compound	system	theory	remark	result
2H-WS2 (P63/mmc) with P on 6.25% of the S sites (2.3×10²¹ cm⁻³)	bulk layered crystal, periodic array of neutral dopants, at the undoped r2SCAN+rVV10 lattice, no spin-orbit coupling	r²SCAN on r²SCAN+rVV10 geometries	the same calculation in HSE06 missed its lab check	calculated hole-induced band gap change in the pristine host (jellium model, equal carrier density) 0.021 eV; optical mass m_opt with the acceptors replaced by host atoms and jellium at the same hole count 0.862 m0; unscreened free-carrier plasma energy of the dopant-free host under p-type jellium doping to the same carrier concentration 1.92 eV
arsenic-doped 2H-MoTe2 (P63/mmc) at a doping level of 5.4×10²⁰ atoms/cm³ (2.08% Te-site substitution)	bulk layered material, ordered neutral dopants, lattice constants fixed at pristine r2SCAN+rVV10 values, SOC neglected	LAK on r²SCAN+rVV10 geometries	the same calculation in HSE06 missed its lab check	calculated hole-induced band gap change in the pristine host (jellium model, equal carrier density) -0.001 eV
Ga-doped 3C-SiC (F-43m) with 6.25% of the Si sites substituted (3.0×10²¹ cm⁻³)	neutral dopants arranged periodically, fixed undoped r2SCAN cell, without spin-orbit interaction	HSE06 on r²SCAN geometries	this method missed its lab check	calculated hole-induced band gap change in the pristine host (jellium model, equal carrier density) -0.011 eV; optical mass m_opt with the acceptors replaced by host atoms and jellium at the same hole count 0.692 m0; unscreened free-carrier plasma energy of the dopant-free host under p-type jellium doping to the same carrier concentration 2.46 eV
3C-SiC (F-43m) with Te on 0.926% of the C sites (4.5×10²⁰ cm⁻³)	periodic array of neutral dopants, at the undoped r2SCAN lattice, no spin-orbit coupling	LAK on r²SCAN geometries	the same calculation in HSE06 missed its lab check	calculated band-gap change ΔE_g for jellium electron doping of the pure host to the same carrier concentration -0.030 eV; optical mass of the pristine host at the same free-electron density with compensating jellium 0.356 m0; unscreened plasma energy ħω_p of the undoped host at the same electron density in jellium 1.86 eV
Sn-doped GaN (P63mc, 1.39% of Ga sites substituted, 6.1×10²⁰ cm⁻³)	neutral dopants arranged periodically, fixed undoped r2SCAN cell, without spin-orbit interaction	r2SCAN	the same calculation in HSE06 missed its lab check	calculated band-gap change ΔE_g for jellium electron doping of the pure host to the same carrier concentration -0.012 eV; blue shift of the absorption edge of the undoped host at the same electron concentration in jellium 1.079 eV; optical mass of the pristine host at the same free-electron density with compensating jellium 0.370 m0; unscreened plasma energy ħω_p of the undoped host at the same electron density in jellium 1.51 eV
3C-SiC (F-43m) with As on 3.12% of the C sites (1.5×10²¹ cm⁻³)	periodic array of neutral dopants, at the undoped r2SCAN lattice, no spin-orbit coupling	TASK on r²SCAN geometries	the same calculation in HSE06 missed its lab check	calculated band-gap change ΔE_g for jellium electron doping of the pure host to the same carrier concentration -0.045 eV; optical mass of the pristine host at the same free-electron density with compensating jellium 0.346 m0; unscreened plasma energy ħω_p of the undoped host at the same electron density in jellium 2.45 eV
zinc-doped GaAs (F-43m) with a dopant concentration of 3.4×10²⁰ atoms/cm³ (1.56% of the gallium replaced)	neutral dopants arranged periodically, fixed undoped r2SCAN cell, without spin-orbit interaction	TASK on r²SCAN geometries	the same calculation in HSE06 missed its lab check	calculated hole-induced band gap change in the pristine host (jellium model, equal carrier density) 0.004 eV; absorption-edge blueshift for the pristine host with as many holes and a uniform compensating background 0.288 eV; optical mass m_opt with the acceptors replaced by host atoms and jellium at the same hole count 0.385 m0; unscreened free-carrier plasma energy of the dopant-free host under p-type jellium doping to the same carrier concentration 1.11 eV
3C-SiC (F-43m) with Sb on 6.25% of the C sites (3.0×10²¹ cm⁻³)	periodic array of neutral dopants, at the undoped r2SCAN lattice, no spin-orbit coupling	HSE06 on r²SCAN geometries	this method missed its lab check	calculated band-gap change ΔE_g for jellium electron doping of the pure host to the same carrier concentration -0.108 eV; optical mass of the pristine host at the same free-electron density with compensating jellium 0.392 m0; unscreened plasma energy ħω_p of the undoped host at the same electron density in jellium 3.26 eV